DFT results

dimerized Si(100) slab (2×1 reconstruction, one terminal H per dimer atom), band of the skeletal bend at CH bonded to two C and Hf (mixed with the bend of CH bonded to two C and Hf; the highest in wavenumber of 3 such; 2 modes per cell) at the reacting site after the step Si-H* + Hf(MeCp)2Me(OMe) → Si-Hf(MeCp)2(OMe)* + CH4, simulation cell of 1.2 nm² by GGA-PBEsol (remark: not checked against measurements; the product may have lower forms) → integrated IR absorption intensity per cell, polarised along the surface normal 6.3 km/mol
MgO(111) surface carrying 13.1 bridging OH groups per nm², band of the antisymmetric deformation of CH3 bonded to N (12 modes per cell) at the reacting site after the step O-H* + Hf(NMe2)4 → O-Hf(NMe2)3* + HNMe2, simulation cell of 0.9 nm² by rev-vdW-DF2 (remark: not checked against measurements; the product may have lower forms) → integrated IR absorption intensity per cell, polarised along the surface normal 11 km/mol
α-cristobalite SiO2(101) with 4.9 single silanols per nm², band of the Si-O stretch of OH bonded to Hf and Si (one mode per cell) at the reacting site after the step O-HfCl3* + H2O2 → O-HfCl2(OOH)* + HCl (earlier: HfCl4 binds at O-H and loses Cl as HCl), 1.6 nm² cell by GGA-PBEsol (remark: not checked against measurements; the product may have lower forms; less sure, as it couples to atoms that were held) → integrated IR absorption intensity per cell, polarised along the surface normal 30 km/mol
clean, 2×1-reconstructed (001) face of germanium, band of the bend of SiH bonded to two Cl and Ge (the lower in wavenumber of 2 such; one mode per cell) at the reacting site after the step SiH2Cl2(g) → SiHCl2* + H* (at the two atoms of one dimer (bare Ge and bare Ge)), simulation cell of 2.6 nm² by r2SCAN+rVV10 (remark: not checked against measurements; the product may have lower forms) → integrated IR absorption intensity per cell, polarised along the surface normal 77 km/mol
(0001)-oriented SiC (4H polytype) with one OH bonded to each uppermost silicon atom, band of the O-H stretch of hydrogen-bonded OH bonded to Si (9 modes per cell) at the reacting site before the step O-H* + MoO2Cl2 → O-MoO2Cl* + HCl, simulation cell of 1.0 nm² by r2SCAN+rVV10 (remark: not checked against measurements; an idealized termination) → integrated IR absorption intensity per cell, polarised along the surface normal 100 km/mol
Mo(110)-(2×1)-O with O in threefold hollows at half-monolayer coverage, band of the skeletal bend at N bonded to two C and two Mo (mixed with the symmetric Mo-N stretch of N bonded to two C and two Mo; rock of CH3 bonded to N; the higher in wavenumber of 2 such; one mode per cell) at the reacting site after the step SiMe3(NMe2) → SiMe3* + NMe2*, simulation cell of 1.1 nm² by GGA-PBEsol (remark: not checked against measurements; the product may have lower forms) → integrated IR absorption intensity per cell, polarised along the surface normal 0.2 km/mol
(0001) surface of β-Si$_3$N$_4$ bearing 6.0 NH$_2$ and 6.0 NH per square nanometer, band of the rock of CH3 bonded to N (mixed with the antisymmetric deformation of CH3 bonded to N; the highest in wavenumber of 3 such; 2 modes per cell) at the reacting site before the step N-Hf(NH2)(NMe2)2* + NH3 → N-Hf(NH2)2(NMe2)* + HNMe2 (earlier: Hf(NMe2)4 binds at N-H and loses NMe2 as HNMe2, then NH3 replaces the grafted group's NMe2 with NH2, releasing HNMe2), simulation cell of 1.5 nm² by rev-vdW-DF2 (remark: not checked against measurements) → integrated IR absorption intensity per cell, polarised along the surface normal 18 km/mol
hydroxylated α-Al2O3(0001), with 15.3 bridging OH per nm², band of the Hf-O stretch of O bonded to two Al and Hf (mixed with the Al-O stretch of O bonded to two Al and Hf; one mode per cell) at the reacting site after the step O-H* + HfBr4 → O-HfBr3* + HBr, 1.4 nm² cell by GGA-PBEsol (remark: not checked against measurements; the product may have lower forms) → integrated IR absorption intensity per cell, polarised along the surface normal 120 km/mol
amorphous InGaZnO$_4$ surface with 6.9 OH groups per nm², band of the antisymmetric N-C stretch of CH3 bonded to N (mixed with the rock of CH3 bonded to N; one mode per cell) at the reacting site before the step O-H* + O-SiMe2(NMe2)* → (O)2SiMe2* + HNMe2 (earlier: SiMe2(NMe2)2 binds at O-H and loses NMe2 as HNMe2), simulation cell of 1.2 nm² by r2SCAN+rVV10 (remark: not checked against measurements; one small patch, and a learned potential made the glass) → integrated IR absorption intensity per cell, polarised along the surface normal 0.0 km/mol
hydroxylated monoclinic HfO2(-111), with 2.3 terminal OH and 2.3 bridging OH per nm², band of the Hf-O stretch of OH bonded to Hf (one mode per cell) at the reacting site before the step O-H* + O-Hf(OH)3* → (O)2Hf(OH)2* + H2O (earlier: HfCl4 binds at O-H and loses Cl as HCl, then H2O replaces the grafted group's Cl with OH, releasing HCl (three times)), 1.3 nm² cell by r2SCAN+rVV10 (remark: not checked against measurements) → integrated IR absorption intensity per cell, polarised along the surface normal 3.2 km/mol
Ru(0001) covered by a quarter monolayer of hcp-hollow O in a (2×2) structure, band of the Ru-O stretch of O bonded to four Ru (one mode per cell) at the reacting site after the step RuCp2 → Ru(C5H5)* + C5H5*, simulation cell of 1.0 nm² by GGA-PBEsol (remark: not checked against measurements; the product may have lower forms) → integrated IR absorption intensity per cell, polarised along the surface normal 0.0 km/mol
bare Rh(111), band of the symmetric Rh-C stretch of C bonded to O and three Rh (mixed with the skeletal bend at Rh bonded to C and 9 Rh; motion of the slab's own bonds; one mode per cell) at the reacting site after the step CoCp(CO)2 → Co(C5H5)(CO)* + CO*, 1.0 nm² cell by GGA-PBEsol (remark: not checked against measurements; the product may have lower forms) → integrated IR absorption intensity per cell, polarised along the surface normal 0.0 km/mol
uncovered (111) face of platinum, band of the Mo-O stretch of O bonded to Mo (one mode per cell) at the reacting site after the step MoO2Cl2 → MoOCl2* + O*, simulation cell of 1.1 nm² by r2SCAN+rVV10 (remark: not checked against measurements; the product may have lower forms) → integrated IR absorption intensity per cell, polarised along the surface normal 20 km/mol
uncovered (0001) face of cobalt, band of the Mo-O stretch of O bonded to two Co and Mo (one mode per cell) at the reacting site after the step MoO2Cl2 → MoOCl2* + O*, simulation cell of 0.8 nm² by rev-vdW-DF2 (remark: not checked against measurements; the product may have lower forms) → integrated IR absorption intensity per cell, polarised along the surface normal 0.0 km/mol
uncovered (111) face of iridium, band of the symmetric C-H stretch of CH3 bonded to C (the lower in wavenumber of 2 such; one mode per cell) at the reacting site after the step ZnEt2 → ZnEt* + Et*, simulation cell of 1.0 nm² by GGA-PBEsol (remark: not checked against measurements; the product may have lower forms) → integrated IR absorption intensity per cell, polarised along the surface normal 1.4 km/mol
bare GaAs(110), band of the antisymmetric deformation of CH3 bonded to Si (mixed with the antisymmetric deformation of CH3 bonded to N; umbrella of CH3 bonded to N; 7 modes per cell) at the reacting site after the step SiMe3(NMe2) → SiMe3* + NMe2*, 1.4 nm² cell by GGA-PBEsol (remark: not checked against measurements; the product may have lower forms) → integrated IR absorption intensity per cell, polarised along the surface normal 5.0 km/mol
hydroxylated β-Ga$_2$O$_3$(010) bearing 5.8 terminal OH and 5.8 μ-OH per nm², band of the bend of OH bonded to two Ga (mixed with the Ga-O stretch of OH bonded to Ga; the 6th highest in wavenumber of 6 such; 2 modes per cell), simulation cell of 1.4 nm² by rev-vdW-DF2 (remark: not checked against measurements) → integrated IR absorption intensity per cell, polarised along the surface normal 7.2 km/mol
bare InAs(110), band of the umbrella of CH3 bonded to N (mixed with the antisymmetric deformation of CH3 bonded to Si; 2 modes per cell) at the reacting site after the step SiMe3(NMe2) → SiMe3* + NMe2*, simulation cell of 1.6 nm² by GGA-PBEsol (remark: not checked against measurements; the product may have lower forms; rough, from few k-points) → infrared intensity per cell, sum of the two in-plane polarizations 11 km/mol
(10-10) face of AlN whose topmost Al atoms each carry one OH and whose topmost N atoms each carry one H, band of the torsion of OH bonded to Al (one mode per cell) at the reacting site after the step O-H* + SiMe3(NMe2) → O-SiMe3* + HNMe2, simulation cell of 0.9 nm² by r2SCAN+rVV10 (remark: not checked against measurements; the product may have lower forms; less sure, as it couples to atoms that were held) → integrated IR absorption intensity per cell, polarised along the surface normal 8.1 km/mol